{"formula": "bare Cu(111)", "case": "Mg atom (in C5H5Mg; bonded to 5 C, and to 3 Cu of the surface) of reacted MgCp2 (split into C5H5Mg (on Cu) and C5H5 (on Cu)), coverage 1.14 per nm²", "xc": "r2SCAN+rVV10", "remark": "other products may be lower", "Mg-C bond length (min) [Å]": 2.33, "Mg-C bond length (max) [Å]": 2.34, "shortest Mg–Cu bond length to the surface [Å]": 2.61, "max. Mg-Cu bond length (adsorbate-substrate) [Å]": 2.69, "height h above the top non-H atom of the adsorbate-free slab [Å]": 2.2}